{"compound": "Al-for-Si substitution at the CSL interface of tetragonal MoSi2(110) and WC-type TaN(0001) (Ta-terminated)", "system": "substitution at the most open Si site, coverage one solute per 0.71 nm², 4 and 9 surface cells matched, relative rotation 0.1°, TaN strained 2.8% and 2.5%", "method": "DFT (r2SCAN)", "remark": "not checked against measurements; an idealized interface, with no sites tried inside the TaN", "segregation energy relative to a substitutional site in bulk MoSi2 (negative = favorable segregation) [eV]": -0.27}